First-principles data

Q: What does r2SCAN+rVV10 give for NaPH2Se2 (C2/m)?
A: The mean Bader charge (Na) is 0.85 e, the mean Bader charge (P) is 1.42 e, the mean Bader charge (H) is -0.51 e and the mean Bader charge (Se) is -0.62 e.

Task: estimate the r2SCAN result for C49 TiGe2.
Answer: mean Bader charge (Ti) 1.30 e and mean Bader charge (Ge) -0.65 e

Q: What does r2SCAN give for CrCoIr6 (#123)?
A: The mean Bader charge (Cr) is 1.15 e, the mean Bader charge (Co) is 0.62 e and the mean Bader charge (Ir) is -0.30 e.

Q: What does r2SCAN give for Sc3Au2Al4 (#12)?
A: The mean Bader charge (Sc) is 1.52 e, the mean Bader charge (Au) is -2.73 e and the mean Bader charge (Al) is 0.23 e.

Task: estimate the r2SCAN result for Na3AuS2 (#167).
Answer: mean Bader charge (Na) 0.85 e, mean Bader charge (Au) -0.22 e and mean Bader charge (S) -1.16 e

Q: What does r2SCAN give for Y5Ir3 (#130)?
A: The mean Bader charge (Y) is 1.55 e and the mean Bader charge (Ir) is -2.58 e.

Task: estimate the r2SCAN result for La7Pt2S2 (#44).
Answer: mean Bader charge (La) 1.06 e, mean Bader charge (Pt) -2.18 e and mean Bader charge (S) -1.54 e

Task: estimate the r2SCAN result for Ba7In10 (#166).
Answer: mean Bader charge (Ba) 1.08 e and mean Bader charge (In) -0.75 e